First-principles data

compound, symmetry, system, theory, remark, result
dissociation of Al(N(CH3)2)3Cl* into Al(N(CH3)2)2Cl* and N(CH3)2* on Al-terminated NiAl(100), -, -, harmonic transition-state theory on rev-vdW-DF2, this method missed its lab check on barriers, "log10 k_fwd (s⁻¹) at 200 °C 6.3; log10 k_fwd (s⁻¹) at 300 °C 7.5; log10 k_fwd (s⁻¹) at 400 °C 8.3; log10 k_b (s⁻¹ per site, unit coverages) at 300 °C -0.3"
zinc blende Si0.5Ge0.5, -, "B_Si-V_Si pair, an ordered alloy, net spin 0 μB at charge +1 and 1 μB at charge 0", HISS + one-dimensional multiphonon theory with HSE06 coupling, "the same atoms are lower as another defect; such values missed their lab check badly, and real capture can be far faster", hole capture cross section by direct multiphonon emission at 300 K for the defect in charge state 0 1.3e-14 cm²
a bilayer of PtSSe (Se-Pt-S from the bottom) on PtS2 in AbC BaC stacking, -, "sites lettered from the bottom, anions in capitals, strained to a common lattice", rev-vdW-DF2 with spin-orbit coupling, not checked against measurements, "E_VBM − E_vac (top-side vacuum, k at 0.27 of Γ→K) -6.289 eV; VBM weight on layer 1 from the bottom 22 %; VBM weight on layer 2 from the bottom 78 %; conduction-band minimum E_CBM at fractional position 0.50 along Γ→M, with the vacuum level above set to zero -5.494 eV; CBM weight on layer 1 from the bottom 78 %; CBM weight on layer 2 from the bottom 22 %"
amorphous In-Ga oxide (In:Ga = 2:1), -, "In atom (bonded to 6 O; 3.98 Å from the defect) at an O vacancy holding one H (charge +1; as H on metal; the missing O was bonded to 4 In; nearest metals In at 2.1 Å, In at 2.1 Å, In at 2.4 Å, In at 2.5 Å and Ga at 3.4 Å)", LAK on r2SCAN geometries, "such values missed their lab check, which had only other elements; a learned potential made the glass", ¹¹⁵In nuclear quadrupole coupling constant (C_Q) -236 MHz
beta-Ga2O3, C2/m, "Ca on Ga's site next to a vacancy of O, on the O site with 3 Ga neighbours at a mean 1.91 Å and the Ga site with 6 O neighbours at a mean 2.00 Å, net spin 1 μB at charge +2 and 0 μB at charge +1, in a metastable form at charge +2", r²SCAN, one charge would lose its carrier to a band; such energies were too low in their lab check, vertical emission energy for radiative electron capture at charge state +2 2.93 eV
the gas-phase protolysis TaH3Cp2 + CH3CH2OH → TaH2(CH3CH2O)Cp2 + H2, -, -, PW6B95-D3(BJ)//ωB97X-D3(BJ), the same calculation in ωB97M-V missed its lab check on activation energies, enthalpic barrier at 298 K from infinitely separated reactants along the singlet reaction path 112.9 kJ/mol
wurtzite aluminium nitride, -, "Ga_Al-V_N pair, net spin 1 μB at charge +2 and 0 μB at charge +1", r²SCAN, "such barriers missed their lab check, and real ones can be far lower", "classical activation energy for hole capture at charge +1, from the CC diagram 0.13 eV; Marcus barrier for hole capture in charge state +1 0.13 eV"
cubic gallium monophosphide, -, "V_P, net spin 1 μB at charge +2 and 0 μB at charge +1", HSE06, one charge is never the lowest (negative U), double donor level (+2/+1) above E_v 0.08 eV; double donor level (+2/+1) below E_c 2.17 eV
"amorphous mixed oxide of indium, gallium and zinc in the atomic proportions 2:3:1", -, "In atom (with a share of the trapped electrons; neighbours O at 2.17, 2.21, 2.23 and 2.28 Å; nearest metal In at 2.85 Å; 1.71 Å from the defect) at an O vacancy (charge 0; the missing O was bonded to 3 In and 1 Ga; nearest metals In at 1.7 Å, In at 2.3 Å, Ga at 2.5 Å, Ga at 2.8 Å and In at 2.8 Å)", LAK on r2SCAN geometries, "such values missed their lab check, which had only other elements; a learned potential made the glass", ¹¹⁵In nuclear quadrupole coupling constant (C_Q) 279 MHz; η_Q 0.42
α-cristobalite SiO2(101) surface with 4.9 single silanol groups per nm², -, "loss peak (mostly the O-H stretch of weakly hydrogen-bonded OH bonded to Si) in the infrared difference spectrum (after less before, reacting groups only, field normal to the surface, 20 cm-1 line width) of the step O-H* + HfCp(NMe2)3 → O-Hf(NMe2)3* + CpH, 1.6 nm² cell", r2SCAN+rVV10, such values missed their lab check in r2SCAN+rVV10; the product may have lower forms, harmonic vibrational frequency 3696 cm⁻¹
rutile SnO2(110) bearing terminal and bridging OH at 4.7 and 4.7 nm⁻² respectively, -, "Cl atom (in Cl3Ti; bonded to Ti; accepting 2 H bonds from O) of the adsorbed product of the step O-H* + TiCl4 → O-TiCl3* + HCl, coverage 0.78 per nm²", r2SCAN ΔSCF on r2SCAN+rVV10 geometries, not checked against measurements; the product may have lower forms, "E_B(Cl 2p3/2) − E_B(Cl 2p3/2, Cl bonded to Ti in TiCl4 gas) -2.28 eV; initial-state term of ΔE_B(Cl 2p3/2) relative to Cl attached to Ti in TiCl4 gas -1.34 eV; electronic relaxation part of the chlorine 2p3/2 XPS shift, referenced to Cl attached to Ti in TiCl4 vapour -0.94 eV"
"amorphous mixed oxide of indium, gallium and zinc in the atomic proportions 3:1:2", -, "O atom (bonded to 3 In and 1 Ga; 3.41 Å from the defect) at interstitial H (charge -1; as H on metal; nearest metals Ga at 1.7 Å, In at 1.9 Å, In at 2.3 Å, Zn at 3.2 Å and Ga at 3.5 Å)", LAK on r2SCAN geometries, "such values missed their lab check; a learned potential made the glass; usually not the lowest form at this charge; the sign means little, as η is near 1", C_Q (e²qQ/h) of ¹⁷O -2.63 MHz
the gas-phase ion-pair formation e⁻ + Zr(OEt)2 → Zr(OEt)⁺ + OEt⁻ + e⁻, -, -, CCSD(T)//ωB97X-D3(BJ), not checked against measurements; a ground state's spin is unsure, thermochemical reaction threshold ΔE(0 K) 9.34 eV
O3* → O2* + O* on Rh(211) at a MeCp precoverage of 1.7 nm⁻², -, 1.78 nm² cell, rev-vdW-DF2, this method missed its lab check on clean surfaces' barriers; the layer rearranges into a lower form than its reference; it may split as it lands; the layer has a lower arrangement that the search missed; no saddle was found on the path, proposed-path E_max relative to infinitely separated product adsorbates 2.81 eV
Cu, Fm-3m, "W-W pair (W on Cu's site), 108-site supercell, 2.48 Å apart, on lattice sites 2.53 Å apart, sharing 4 host neighbours", r²SCAN, "this method missed its lab check on indium's pairs in Cu and Ag; the interaction reaches far, so further shells and periodic images may matter", binding energy (positive for attraction) 1.054 eV
dissociation of adsorbed CH3NH2 into adsorbed CH3 and NH2 on Al/Cu-terminated η2-CuAl(001) (axis setting b < c < a), -, -, rev-vdW-DF2, -, "d(C–N) at the transition state for the bond being cleaved 2.15 Å; transition-state imaginary-mode wavenumber with immobile slab atoms, sign dropped 572 cm⁻¹; q_Bader(ads) at the TS -0.62 e; ZPE(TS) − ZPE(reactant state) -0.18 eV"
the aqueous cleavage of the Ge-Ge bond of GeH2(GeH3)-GeH3 (a cluster model of germanium) by OH⁻, -, "6 further explicit waters, etchant at 1 mol/L, direct path with no adduct", ωB97M-V/SMD//B3LYP-D4, this method missed its lab check; the change with temperature is unreliable; ωB97M-V's barriers for Ge and SiGe are far above those from measured etch rates, Gibbs free energy barrier at 80 °C (largest rise from the reactants or any preceding minimum) 118.5 kJ/mol; per-bond log10 TST rate (rate in s⁻¹) for 1 M etchant at T = 80 °C -4.7
"amorphous mixed oxide of indium, gallium and zinc in the atomic proportions 1:4:1", -, "Zn atom (bonded to 4 O; 2.09 Å from the defect) at an O vacancy (charge +2; the missing O was bonded to 2 Ga and 1 Zn; nearest metals Ga at 1.9 Å, Zn at 2.1 Å, Ga at 2.6 Å, Ga at 3.4 Å and Ga at 3.4 Å)", HSE06 on r2SCAN geometries, such values missed their lab check; a learned potential made the glass; includes a lasting rearrangement of the glass, ⁶⁷Zn C_Q -26.8 MHz
wurtzite gallium mononitride, "P63mc, hexagonal", "Ca_Ga-P_N pair, net spin 1 μB at charge 0 and 0 μB at charge -1", r²SCAN, "the pair isn't bound at some charges; such barriers missed their lab check, and real ones can be far lower", "classical electron capture barrier at charge 0 from the configuration coordinate diagram 0.66 eV; Marcus electron-capture barrier, q = 0 0.90 eV; Marcus barrier for hole capture in charge state -1 0.02 eV"
GaAs (F-43m) at a substitutional Sb doping level of 3.4×10²⁰ cm⁻³ (As-site dopant fraction x = 1.56%), -, "periodic array of neutral dopants, at the undoped r2SCAN lattice, no spin-orbit coupling", TASK on r2SCAN geometries, not checked against measurements, doping-induced valence band edge shift (aligned at the host cores) 0.027 eV; band-unfolding weight of the VBM state 98 %; projection of the VBM state onto Sb 3.5 %; host-core-aligned shift of the conduction band minimum (CBM) with doping 0.014 eV; band-unfolding weight of the CBM state 97 %; Sb contribution to the conduction band minimum 0.3 %
the product complex of the gas-phase protolysis Sc(Me-amd)3 + H2O2 → Sc(Me-amd)2(OOH) + HMe-amd, -, "singlet; HMe-amd: N,N'-dimethylacetamidine, Me-amd: N,N'-dimethylacetamidinate", PW6B95-D3(BJ)//ωB97X-D3(BJ), not checked against measurements, enthalpy at 298 K with respect to the infinitely separated reactants -116.9 kJ/mol
niobium(III) nitride, "P-6m2, hexagonal", "F_i migration, in the slowest direction, within the (001) plane", RPBE + harmonic transition-state theory on rescaled r2SCAN geometries and vibrations, not checked against measurements, log₁₀ D (D in m²/s) at 100 °C -58.0; log₁₀ D (D in m²/s) at 400 °C -34.7; log₁₀ D (D in m²/s) at 800 °C -23.9; activation energy for diffusion from the Arrhenius slope at 400 °C 3.88 eV; common logarithm of the diffusion frequency factor D₀ in m²/s at 400 °C -5.7
rhombohedral perovskite lanthanum aluminium oxide, -, "Ar_i migration, path: the lowest for long-range travel, charge 0", HSE06, not checked against measurements, migration energy 1.00 eV
hexagonal lanthanum sesquioxide, -, "F_O-V_La pair, charge -3, spin 1/2, on the O site with 4 La at a mean 2.39 Å, about Cs symmetry, nucleus: La with 7 O at 2.33 to 2.70 Å, 3.87 Å from the atom with the most spin, mean of 2 alike", PBEsol on HSE06 geometries, -, ∫(ρ↑ − ρ↓) dV over the atom's Voronoi cell 0.008 electrons